* BaH₂(011)/cubic La₂O₃(110) interface: r2SCAN+rVV10 with HSE06 band edges (remark: this method missed its lab check) conduction band discontinuity ΔEc (positive if higher in the film) -0.30 eV
* monoclinic MoTe₂(001) contact on rhombohedral GeTe(11-20): r2SCAN+rVV10 with HSE06 band edges (remark: this method failed a lab check: a barrier's change between two metals on one substrate) hole barrier height -0.03 eV
* KTP-type potassium germanyl phosphate, potassium self-interstitial, Δμ at the growth limit of lowest defect ΔHf: r2SCAN with HSE06 band edges (remark: further charges may be stable) formation energy ΔEf with the Fermi level at the center of the bandgap 0.69 eV
* CaVOS₂ [C2/m, monoclinic]: r2SCAN meta-GGA DOS at the Fermi level 0.13 per eV per atom, band value of the electronic specific heat coefficient 1.55 mJ/(mol K²)